DFT results

graphite (C) in P63/mmc, neutral interstitial O atom, 48 atoms/cell by hybrid DFT (HSE06) -> calculated gap between the highest occupied and lowest unoccupied levels 0.163 eV
In3Ga4AlAs8 in Pm, neutral Al-on-Ga antisite (site 4 of 4), 32-atom cell by WC -> calculated gap between the highest occupied and lowest unoccupied levels 0.000 eV
In6P3As2Sb in P3m1, substitutional Te impurity at the As site (site 2 of 2), 1/6 substitution by PBE+D3(BJ) -> calculated gap between the highest occupied and lowest unoccupied levels 0.000 eV
Sn2Pb5S4Se3 in C2 by optB88-vdW -> calculated gap between the highest occupied and lowest unoccupied levels 0.117 eV
Si in P-1 by DFT-PBEsol -> calculated gap between the highest occupied and lowest unoccupied levels 0.150 eV
SnHfO4 in Pmma, substitutional N impurity at the O site (next to 1 Hf and 1 Sn), N doping level: 12.5% by DFT-PBEsol -> calculated gap between the highest occupied and lowest unoccupied levels 0.637 eV
GeSb2SeTe3, two-dimensional crystal by DFT (LDA) -> calculated gap between the highest occupied and lowest unoccupied levels 0.077 eV
ZrTi3O8 in Pm, Nb substituting for Ti (site 3 of 3), 1 in 6 by DFT-PBEsol -> calculated gap between the highest occupied and lowest unoccupied levels 0.000 eV
Al4NPAs2 in Cm, substitutional Sb impurity at the P site, 1/4 substitution by hybrid DFT (HSE06) (remark: doubtful: the step to a band edge, which was taken from another method's bands, may not hold here) -> calculated gap between the highest occupied and lowest unoccupied levels 0.000 eV
Ga2CuInO4 in P-6m2 by optB86b-vdW -> calculated gap between the highest occupied and lowest unoccupied levels 0.000 eV
PtCs2Cl6 in Fm-3m, substitutional S impurity at the Cl site, 1/24 substitution by r2SCAN0 -> calculated gap between the highest occupied and lowest unoccupied levels 3.096 eV, total spin magnetic moment of the cell 1 μB, highest spin magnetic moment among all atomic sites 0.543 μB
WMoS2Te2 in P-6m2 by DFT-PBE -> calculated gap between the highest occupied and lowest unoccupied levels 0.000 eV
SnGe in P3m1, neutral Ge vacancy (site 3 of 4), 32-atom cell by DFT-PBE -> calculated gap between the highest occupied and lowest unoccupied levels 0.000 eV
AlIn5N6 in P3m1, substitutional O impurity at the N site (site 4 of 6), 1/24 substitution by DFT-PBE (remark: doubtful: the moment doesn't fit the electron count, so bands are partly filled on this k-mesh) -> calculated gap between the highest occupied and lowest unoccupied levels 0.000 eV
2H-MoS2, neutral Mo vacancy, 24 atoms/cell by hybrid DFT (HSE06) (remark: doubtful: the moment doesn't fit the electron count, so bands are partly filled on this k-mesh) -> calculated gap between the highest occupied and lowest unoccupied levels 0.000 eV, total spin magnetic moment of the cell 1.5 μB, highest spin magnetic moment among all atomic sites 0.182 μB
CuAuO in Cmme by TPSS -> calculated gap between the highest occupied and lowest unoccupied levels 0.187 eV
AlGa5As6 in P3m1, substitutional Fe impurity at the Ga site (site 3 of 5), 1/15 substitution by DFT-PBEsol (remark: doubtful: the moment doesn't fit the electron count, so bands are partly filled on this k-mesh) -> calculated gap between the highest occupied and lowest unoccupied levels 0.000 eV
6H-SiC, substitutional Sb impurity at the Si site (site 1 of 3), Sb doping level: 16.7% by PBE0@PBE -> calculated gap between the highest occupied and lowest unoccupied levels 1.845 eV, total spin magnetic moment of the cell 1 μB, highest spin magnetic moment among all atomic sites 0.235 μB
Bi2Te2Se in R-3m, neutral Se-on-Bi antisite, 35-atom cell by hybrid DFT (HSE06) -> calculated gap between the highest occupied and lowest unoccupied levels 0.118 eV, highest spin magnetic moment among all atomic sites 0.113 μB
PbWO4 in C2/c, neutral W vacancy, 24-atom cell by hybrid DFT (HSE06) -> calculated gap between the highest occupied and lowest unoccupied levels 1.496 eV
ordered Cd0.25Hg0.75Se in P-42m, -0.5% biaxial strain in the (001) plane by DFT (LDA) -> calculated gap between the highest occupied and lowest unoccupied levels 0.000 eV
LiBiO3 in R-3, neutral Bi vacancy, 40-atom cell by r2SCAN+rVV10 -> calculated gap between the highest occupied and lowest unoccupied levels 0.558 eV
ordered Si0.5Ge0.5 in Pmna, neutral interstitial Ge, biaxial ε_∥ = -3% on (001), 32 atoms/cell by DFT (LDA) -> calculated gap between the highest occupied and lowest unoccupied levels 0.000 eV
ordered Ge0.5Si2.5N4 in Pm, neutral N vacancy (site 8 of 8), 28 atoms/cell by optB88-vdW -> calculated gap between the highest occupied and lowest unoccupied levels 0.000 eV
ordered Sc2S0.5Se1.5Te, substitutional As impurity at the Te site in a sheet, 1/4 substitution by DFT-PBEsol -> calculated gap between the highest occupied and lowest unoccupied levels 0.000 eV
ordered In0.5Ga0.5As in P3m1 by HSEsol -> calculated gap between the highest occupied and lowest unoccupied levels 0.188 eV
As15Te in C2/m, dopants on nearby sites by LAK -> calculated gap between the highest occupied and lowest unoccupied levels 0.000 eV
Y2PdNiBi2 in R3m, Co substituting for Ni, 1 in 4 by DFT-PBE -> calculated gap between the highest occupied and lowest unoccupied levels 0.000 eV
ordered Al0.5Ga0.5As0.5Sb0.5 in Pm by WC -> calculated gap between the highest occupied and lowest unoccupied levels 0.000 eV
GaIn2P2As in P3m1, substitutional Si impurity at the As site (next to 3 Ga and 1 In), Si doping level: 16.7% by WC -> calculated gap between the highest occupied and lowest unoccupied levels 0.000 eV
Ga7HgAs8 in P-4m2, far pair by PBE+D4 -> calculated gap between the highest occupied and lowest unoccupied levels 0.000 eV
ZnK4P2 in R-3m, neutral P vacancy, biaxial ε_∥ = +1% on (0001), 28 atoms/cell by PBE0 -> calculated gap between the highest occupied and lowest unoccupied levels 1.057 eV, highest spin magnetic moment among all atomic sites 0.063 μB